ZrPd2O6 (P-31m) by DFT (r2SCAN) → lattice constant a 5.092 Å, lattice constant c 4.529 Å, density 6.531 g/cm³, mean distance to the nearest neighbour 2.002 Å, shortest distance from Pd to its first shell of neighbours 1.989 Å, longest distance from Pd to its first shell of neighbours 1.989 Å
Tl3TeBr (C2/m), +3% biaxial strain in the (100) plane by hybrid DFT (HSE06) → lattice constant a 12.05 Å, lattice constant b 4.750 Å, lattice constant c 13.94 Å, density 7.033 g/cm³, mean distance to the nearest neighbour 3.243 Å, shortest distance from Tl to its first shell of neighbours 3.208 Å